First-principles data

With r2SCAN+rVV10, we obtain for the band of the Hf-O stretch of OH bonded to Hf (one mode per cell) at the reacting site after the step (O)2Hf(NEtMe)2* + H2O → (O)2Hf(NEtMe)(OH)* + HNEtMe (earlier: Hf(NEtMe)4 binds at O-H and loses NEtMe as HNEtMe, then the grafted group loses NEtMe as HNEtMe to another O-H) on amorphous SiO2 with 4.1 OH per nm² (1.5 nm² cell) (remark: one small patch, and a learned potential made the glass; the product may have lower forms; less sure, as it couples to atoms that were held) a fraction of the band's vibrational character from the assigned motion of 77 %.